Simulation summary

r2SCAN+U run on BaFe₂O₄ (space group Cmc2₁) finished: rms vibrational amplitude of O in the a direction at 298 K = 0.115 Å, √⟨u_b²⟩ of O at 298 K = 0.105 Å, square root of the c-axis mean-square displacement (MSD) of O at 298 K = 0.110 Å
r2SCAN+rVV10 run on Ba₂SrB₂S₆ (space group C2/m) finished: rms vibrational amplitude of Ba in the a direction at 298 K = 0.104 Å, √⟨u_b²⟩ of Ba at 298 K = 0.132 Å, square root of the c-axis mean-square displacement (MSD) of Ba at 298 K = 0.131 Å, rms vibrational amplitude of Sr in the a direction at 298 K = 0.106 Å, √⟨u_b²⟩ of Sr at 298 K = 0.134 Å, square root of the c-axis mean-square displacement (MSD) of Sr at 298 K = 0.121 Å
DFT (r2SCAN) run on AlP (space group P4₂/mnm) finished: square root of the c-axis mean-square displacement (MSD) of Al at 298 K = 0.085 Å, rms vibrational amplitude of aluminum in a direction perpendicular to c at 298 K = 0.092 Å, square root of the c-axis mean-square displacement (MSD) of P at 298 K = 0.083 Å, rms vibrational amplitude of phosphorus in a direction perpendicular to c at 298 K = 0.088 Å
r2SCAN+rVV10 run on YAgTe₂ (space group P3m1) finished: square root of the c-axis mean-square displacement (MSD) of Ag at 298 K = 0.143 Å, rms vibrational amplitude of silver in a direction perpendicular to c at 298 K = 0.170 Å, square root of the c-axis mean-square displacement (MSD) of Y at 298 K = 0.136 Å, rms vibrational amplitude of yttrium in a direction perpendicular to c at 298 K = 0.113 Å, square root of the c-axis mean-square displacement (MSD) of Te at 298 K = 0.114 Å, rms vibrational amplitude of tellurium in a direction perpendicular to c at 298 K = 0.120 Å
DFT (r2SCAN) run on Li₄PbO₄ (space group Cmcm) finished: rms vibrational amplitude of Li in the a direction at 298 K = 0.103 Å, √⟨u_b²⟩ of Li at 298 K = 0.103 Å, square root of the c-axis mean-square displacement (MSD) of Li at 298 K = 0.105 Å, rms vibrational amplitude of Pb in the a direction at 298 K = 0.072 Å, √⟨u_b²⟩ of Pb at 298 K = 0.093 Å, square root of the c-axis mean-square displacement (MSD) of Pb at 298 K = 0.072 Å
DFT (r2SCAN) run on K₆MgO₄ (space group P6₃mc) finished: square root of the c-axis mean-square displacement (MSD) of K at 298 K = 0.129 Å, rms vibrational amplitude of potassium in a direction perpendicular to c at 298 K = 0.128 Å, square root of the c-axis mean-square displacement (MSD) of Mg at 298 K = 0.093 Å, rms vibrational amplitude of magnesium in a direction perpendicular to c at 298 K = 0.094 Å, square root of the c-axis mean-square displacement (MSD) of O at 298 K = 0.110 Å, rms vibrational amplitude of oxygen in a direction perpendicular to c at 298 K = 0.115 Å
r2SCAN+rVV10 run on H3O2 (space group C2/c) finished: rms vibrational amplitude of H in the a direction at 298 K = 0.226 Å, √⟨u_b²⟩ of H at 298 K = 0.234 Å, square root of the c-axis mean-square displacement (MSD) of H at 298 K = 0.204 Å, rms vibrational amplitude of O in the a direction at 298 K = 0.200 Å, √⟨u_b²⟩ of O at 298 K = 0.215 Å, square root of the c-axis mean-square displacement (MSD) of O at 298 K = 0.176 Å
r2SCAN+rVV10 run on SrCa₃Te₄ (space group Cmmm) finished: rms vibrational amplitude of Te in the a direction at 298 K = 0.101 Å, √⟨u_b²⟩ of Te at 298 K = 0.102 Å, square root of the c-axis mean-square displacement (MSD) of Te at 298 K = 0.101 Å
DFT (r2SCAN) run on CsCa(NO₂)₃ (space group R3) finished: square root of the c-axis mean-square displacement (MSD) of O at 298 K = 0.168 Å, rms vibrational amplitude of oxygen in a direction perpendicular to c at 298 K = 0.165 Å
DFT (r2SCAN) run on NaAg₃O₂ (space group Ibam) finished: rms vibrational amplitude of O in the a direction at 298 K = 0.132 Å, √⟨u_b²⟩ of O at 298 K = 0.119 Å, square root of the c-axis mean-square displacement (MSD) of O at 298 K = 0.115 Å
r2SCAN+rVV10 run on EuIBr (space group Pnma) finished: rms vibrational amplitude of Br in the a direction at 298 K = 0.115 Å, √⟨u_b²⟩ of Br at 298 K = 0.120 Å, square root of the c-axis mean-square displacement (MSD) of Br at 298 K = 0.116 Å
DFT (r2SCAN) run on Cu₂HgSiSe₄ (space group I4̄2m) finished: square root of the c-axis mean-square displacement (MSD) of Cu at 298 K = 0.144 Å, rms vibrational amplitude of copper in a direction perpendicular to c at 298 K = 0.134 Å, square root of the c-axis mean-square displacement (MSD) of Hg at 298 K = 0.160 Å, rms vibrational amplitude of mercury in a direction perpendicular to c at 298 K = 0.145 Å, square root of the c-axis mean-square displacement (MSD) of Si at 298 K = 0.093 Å, rms vibrational amplitude of silicon in a direction perpendicular to c at 298 K = 0.091 Å
DFT (r2SCAN) run on Ba₄IrO₆ (space group R3̄c) finished: square root of the c-axis mean-square displacement (MSD) of Ba at 298 K = 0.087 Å, rms vibrational amplitude of barium in a direction perpendicular to c at 298 K = 0.091 Å, square root of the c-axis mean-square displacement (MSD) of Ir at 298 K = 0.062 Å, rms vibrational amplitude of iridium in a direction perpendicular to c at 298 K = 0.067 Å, square root of the c-axis mean-square displacement (MSD) of O at 298 K = 0.090 Å, rms vibrational amplitude of oxygen in a direction perpendicular to c at 298 K = 0.096 Å
r2SCAN+rVV10 run on Ca4GeSe5 (space group I4) finished: square root of the c-axis mean-square displacement (MSD) of Ca at 298 K = 0.100 Å, rms vibrational amplitude of calcium in a direction perpendicular to c at 298 K = 0.099 Å, square root of the c-axis mean-square displacement (MSD) of Ge at 298 K = 0.105 Å, rms vibrational amplitude of germanium in a direction perpendicular to c at 298 K = 0.150 Å, square root of the c-axis mean-square displacement (MSD) of Se at 298 K = 0.095 Å, rms vibrational amplitude of selenium in a direction perpendicular to c at 298 K = 0.097 Å
r2SCAN+rVV10 run on La2MgS4 (space group Pnma) finished: rms vibrational amplitude of La in the a direction at 298 K = 0.111 Å, √⟨u_b²⟩ of La at 298 K = 0.102 Å, square root of the c-axis mean-square displacement (MSD) of La at 298 K = 0.111 Å, rms vibrational amplitude of Mg in the a direction at 298 K = 0.134 Å, √⟨u_b²⟩ of Mg at 298 K = 0.132 Å, square root of the c-axis mean-square displacement (MSD) of Mg at 298 K = 0.096 Å
r2SCAN+U+rVV10 run on NiGa2Cl8 (space group C2/c) finished: rms vibrational amplitude of Cl in the a direction at 298 K = 0.161 Å, √⟨u_b²⟩ of Cl at 298 K = 0.170 Å, square root of the c-axis mean-square displacement (MSD) of Cl at 298 K = 0.142 Å